DFT results

* lithium copper bromide Li2CuBr4 in C2/m: r²SCAN valence-band separation E_v1 − E_v2 within the VBM spin channel 0.07 eV
* CsPtH2F8 in P-1: r²SCAN valence-band separation E_v1 − E_v2 within the VBM spin channel 0.10 eV
* AgTiMoO6 in P1: r²SCAN valence-band separation E_v1 − E_v2 within the VBM spin channel 0.36 eV
* barium iron uranium oxide Ba2FeUO6 in Fm-3m: r2SCAN+U valence-band separation E_v1 − E_v2 within the VBM spin channel 0.58 eV, energy spacing ΔE between the α- and β-spin valence-band tops 1.13 eV
* strontium chromium fluoride SrCrF5 in C2/c: r2SCAN+U valence-band separation E_v1 − E_v2 within the VBM spin channel 0.10 eV
* cesium chromium vanadium selenide CsCr3V2Se8 in C2/m: r²SCAN valence-band separation E_v1 − E_v2 within the VBM spin channel 0.09 eV
* strontium cobalt indium oxide Sr2CoInO5 in Cmc21: r2SCAN+U valence-band separation E_v1 − E_v2 within the VBM spin channel 0.00 eV
* bismuth chromium protactinium oxide Bi2CrPaO6 in P1: r2SCAN+U valence-band separation E_v1 − E_v2 within the VBM spin channel 0.48 eV
* Tl2NiNp3O12 in C2/m: r²SCAN valence-band separation E_v1 − E_v2 within the VBM spin channel 0.35 eV, energy spacing ΔE between the α- and β-spin valence-band tops 0.21 eV
* InGa2CrS6 in C2/c: r²SCAN valence-band separation E_v1 − E_v2 within the VBM spin channel 0.00 eV
* CuH4P2O6 in P21/c: r²SCAN valence-band separation E_v1 − E_v2 within the VBM spin channel 0.00 eV
* Na2Ni2CoO6 in C2/m: r2SCAN+U valence-band separation E_v1 − E_v2 within the VBM spin channel 0.34 eV